DFT results

According to DFT (LDA), a zinc-for-copper substitution in Al4Cu4La3 in I-42m (1 of 12 replaced) has a density of states within about 0.4 eV of the Fermi level of 0.537 states/eV per atom. According to PET-OMAD-S (machine-learned potential), MoW4Ta5(101) surface in P4/mmm (d_slab = 12.6 Å) has a surface energy of 3.45 J/m². According to DFT (r2SCAN), W2TiMoSi4 in Pmm2 has a density of states within about 0.4 eV of the Fermi level of 0.461 states/eV per atom. According to DD-PBE0+SOC, Zn6S2SeTe3 in Cm has a computed widest gap near the Fermi level of 1.436 eV and a computed gap between filled and empty levels of 1.436 eV. At the DFT (PBEsol) level, Ba3SrIn4P4 in I4mm shows a density of states within about 0.4 eV of the Fermi level of 0.332 states/eV per atom, a shear modulus (Hill average) of 20.26 GPa, a Young's modulus (Hill average) of 51.09 GPa, a highest zone-centre vibration of the computed cell of 309.1 cm⁻¹, an energy of mixing from SrInP and BaInP in the P4/nmm structure of 8.439 meV/atom and a Poisson's ratio (Hill average) of 0.261. At the HLE17 level, PdTeSe(010) surface in P21/m (d_slab = 9.8 Å) shows a density of states within about 0.2 eV of the Fermi level of 0.390 states/eV per atom. At the r²SCAN+SOC level, neutral hydrogen at an interstitial site in AlZnY2 in P4/mmm (relative to the pure elements, supercell of 32 atoms) (remark: doubtful: it includes the strain energy of another functional's geometry) shows a defect formation energy of -0.29 eV. According to HISS+SOC, a freestanding sheet of HgPH3 in P21/m (2L) has an ionization potential of 5.28 eV. At the DFT (r2SCAN) level, an arsenic-for-tin substitution in SnIr2SrSb in P4/nmm (doped with 12.5% arsenic) shows a lattice constant a of 4.447 Å, a lattice constant c of 10.99 Å, a mean distance from the doped site to its 4 nearest neighbours of 2.525 Å and a change in volume per atom of -0.848 %. At the HSE03 level, a neutral missing niobium atom in NbCs2Br2I4 in I4/mmm (36 atoms per supercell) shows a density of states within about 0.4 eV of the Fermi level of 0.446 states/eV per atom. At the HSE06+D3(BJ) level, ReMoS4 in C2/m shows a computed band gap of 0.00 eV. According to hybrid DFT (HSE06), Fe3Y2Si(10-10) surface in P63/mmc (d_slab = 13.2 Å) (remark: doubtful) has a work function of 2.79 eV. According to rev-vdW-DF2, Ni7Ir in Fm-3m has a density of states within about 0.4 eV of the Fermi level of 1.622 states/eV per atom, a spin polarisation near the Fermi level of -40.43 % and a largest spin moment on one atom of 0.792 μB. At the hybrid DFT (HSE06) level, In2GaAlN4 in Amm2 shows a computed widest gap near the Fermi level of 1.803 eV and a computed gap between filled and empty levels of 1.803 eV. According to SCAN+rVV10, BiTl5Se4(010) surface in C2/m (d_slab = 8.6 Å) has a computed smallest direct gap of 1.272 eV. According to PET-MAD-S 1.6 (machine-learned potential), W8Nb2Ta(110) surface in C2/m (d_slab = 9.3 Å) has a surface energy of 3.68 J/m². According to BLYP, CuRh5(010) surface in C2/m (d_slab = 7.5 Å) (remark: doubtful: it includes the strain energy of another functional's geometry) has a surface energy of 1.54 J/m². According to hybrid DFT (HSE06), In substituting for Zn in SrZn2 in P6/mmm (1 in 24) has a substitution energy of -0.42 eV. According to AM05, CoScCs2Br6 in P-3m1 has a largest spin moment on one atom of 1.896 μB. According to rMS-RPBEl, Cu2Ni2Ru(11-20) surface in R-3m (d_slab = 6.4 Å) has a density of states within about 0.2 eV of the Fermi level of 0.840 states/eV per atom, a spin polarisation near the Fermi level of -21.03 % and a largest spin moment on one atom of 0.670 μB. At the hybrid DFT (HSE06) level, CuAuSeS3(001) surface in P21/m (d_slab = 15.3 Å) shows a computed smallest direct gap of 1.750 eV. At the optB86b-vdW level, AlTaY(100) surface in P4/nmm (d_slab = 10.1 Å) shows a density of states within about 0.2 eV of the Fermi level of 1.078 states/eV per atom. According to DFT (PBEsol), a cobalt-for-rhodium substitution (next to 8 Al and 6 Rh) in Al3CuRh4 in Pmmm (1 of 16 replaced) has a substitution energy of 1.14 eV. According to DFT (PBEsol), a beryllium-for-silicon substitution in beta-silicon nitride (1 of 18 replaced) (remark: doubtful: the moment doesn't fit the electron count, so bands are partly filled on this k-mesh) has a computed widest gap near the Fermi level of 4.120 eV and a computed gap between filled and empty levels of 0.000 eV. In the lab, undoped Si3N4 (amorphous) shows a band gap of 5.0 eV (298 K). At the DFT (PBEsol) level, La6PSb5(010) surface in C2/m (d_slab = 13.5 Å) shows a density of states within about 0.2 eV of the Fermi level of 0.375 states/eV per atom. According to optB88-vdW, a neutral nickel antisite on the titanium site (site 2 of 2) in Al2GaNiRh2Ti3 in Amm2 (27 atoms per supercell) has a density of states within about 0.4 eV of the Fermi level of 0.683 states/eV per atom. At the DFT (PBEsol) level, a phosphorus-for-sulfur substitution (3-fold site) in HfCuTlS3 in Cmcm (1 of 18 replaced) shows a substitution energy of 2.01 eV. At the hybrid DFT (HSE06) level, WZrO4(110) surface in I41/amd (d_slab = 3.5 Å) shows an ionization potential of 3.71 eV. According to DFT (PBEsol), Cu5Ag2 in R-3m has a density of states within about 0.2 eV of the Fermi level of 0.289 states/eV per atom. According to DFT (PBEsol), Al4Ni4CoTi(010) surface in Cm (d_slab = 8.1 Å) has a density of states within about 0.2 eV of the Fermi level of 0.631 states/eV per atom. At the vdW-DF-cx level, Sn substituting for P in BaFe2P2O8 in R-3 (25% Sn) shows a net spin moment of the cell of 17 μB and a largest spin moment on one atom of 3.775 μB. According to PET-OMat-S (machine-learned potential), PdCo3Fe4 in I41/amd has a volume of 12.2 Å³ per atom.